DFT results

Calculations on an As vacancy near the Al2O3/cation-terminated In0.5Ga0.5As(001) interface (2.0 Å below interface 1 on the In0.5Ga0.5As side, top Al2O3/cation-terminated In0.5Ga0.5As(001) interface) with HISS (remark: one site in one model; one charge is only metastable; includes a wider rearrangement of the stack; the same calculation in HSE06 missed its lab check) yield a thermodynamic charge transition level ε(+3/+1) referenced to the In0.5Ga0.5As valence band maximum of -0.31 eV, a thermodynamic charge transition level ε(+2/+1) referenced to the In0.5Ga0.5As valence band maximum of -0.97 eV, a thermodynamic charge transition level ε(+1/0) referenced to the In0.5Ga0.5As valence band maximum of 0.92 eV, a thermodynamic charge transition level ε(-1/-2) referenced to the In0.5Ga0.5As valence band maximum of 2.26 eV, a thermodynamic charge transition level ε(-1/-3) referenced to the In0.5Ga0.5As valence band maximum of 1.89 eV and a thermodynamic charge transition level ε(-2/-3) referenced to the In0.5Ga0.5As valence band maximum of 1.53 eV.